Calculated properties

When NH3* → NH2* + H* on Mo(110) already carrying 2.9 × 10¹⁴ (CH3)3CN/cm² (slab area 1.75 × 10⁻¹⁴ cm² per cell) is calculated with r2SCAN+rVV10//rev-vdW-DF2 (remark: the same calculation in rev-vdW-DF2 missed its lab check on clean surfaces' barriers; the clean surface's cell may differ in width), the ETS(covered) − ETS(clean), both relative to the gas phase is 0.25 eV.

When H2_ads → 2 H_ads on Ru(0001) (preadsorbed acac, 1.9 nm⁻²) (1.59 nm² cell, acac: acetylacetonate) is calculated with optB88-vdW//rev-vdW-DF2 (remark: the same calculation in rev-vdW-DF2 missed its lab check on clean surfaces' barriers; the clean surface's cell may differ in width), the ETS(covered) − ETS(clean), both relative to the gas phase is 0.12 eV.